tetragonal Pt3Sb (No. 139)
functional: DFT-r2SCAN
density: 17.46 g/cm³
cohesive energy: 5.08 eV/atom
states at Fermi level: 0.13 per eV per atom

rhombohedral Sm4ThCo2B6 (No. 166)
functional: DFT-r2SCAN
density: 8.37 g/cm³
energy above competing phases: 11 meV/atom
states at Fermi level: 0.34 per eV per atom

triclinic AgSe2Br6 (No. 2)
functional: r²SCAN+rVV10
density: 4.54 g/cm³
energy above competing phases: 35 meV/atom
cohesive energy: 2.11 eV/atom

tetragonal BaMn2ThO6 (No. 123)
functional: DFT-r2SCAN
density: 7.87 g/cm³
energy above competing phases: 81 meV/atom
cohesive energy: 6.02 eV/atom
states at Fermi level: 0.09 per eV per atom

KTaS3 (P63mc)
functional: r²SCAN+rVV10
density: 4.23 g/cm³
cohesive energy: 4.97 eV/atom

orthorhombic Sc2TiMnC4 (No. 71)
functional: DFT-PBE
density: 4.66 g/cm³
energy above competing phases: 61 meV/atom
cohesive energy: 6.56 eV/atom
states at Fermi level: 0.43 per eV per atom

tetragonal titanyl fluoride (No. 127)
functional: r²SCAN+rVV10
density: 3.19 g/cm³
energy above competing phases: 104 meV/atom
cohesive energy: 5.87 eV/atom
experiment: TiOF2 (cubic, Pm-3m): density 3.09 g/cm³ (X-ray diffraction)

Y4Rh9Si5 (R-3m)
functional: DFT-r2SCAN
density: 8.06 g/cm³
energy above competing phases: 27 meV/atom
cohesive energy: 6.01 eV/atom
states at Fermi level: 0.43 per eV per atom

spinel Cu2GeO4 (No. 141)
functional: DFT-r2SCAN
density: 5.79 g/cm³
energy above competing phases: 35 meV/atom
cohesive energy: 4.47 eV/atom

triclinic MnCrF6 (No. 2)
functional: r²SCAN+U
density: 3.86 g/cm³

Ti2NbPb (P42/mmc)
functional: DFT-r2SCAN
density: 8.71 g/cm³
cohesive energy: 4.73 eV/atom
states at Fermi level: 1.05 per eV per atom

orthorhombic Mn2F5 (No. 74)
functional: r²SCAN+U
density: 3.28 g/cm³
energy above competing phases: 9 meV/atom
experiment: Mn2F5 (phase not stated): density 3.93 g/cm³ (powder, X-ray density from the cell, X-ray diffraction)

LiPO3 (C2/c)
functional: DFT-r2SCAN
density: 2.75 g/cm³
energy above competing phases: -64 meV/atom
cohesive energy: 5.15 eV/atom
experiment: LiPO3 (phase not stated): density 2.461 g/cm³

tetragonal TlVI4 (No. 88)
functional: r²SCAN+U+rVV10
density: 5.16 g/cm³
energy above competing phases: 104 meV/atom

tetragonal MgZr2In7 (No. 83)
functional: DFT-r2SCAN
density: 7.49 g/cm³
energy above competing phases: 52 meV/atom
cohesive energy: 3.23 eV/atom
states at Fermi level: 0.40 per eV per atom

delafossite LuAgO2 (R-3m)
functional: r²SCAN+rVV10
density: 8.48 g/cm³
energy above competing phases: 10 meV/atom
cohesive energy: 5.86 eV/atom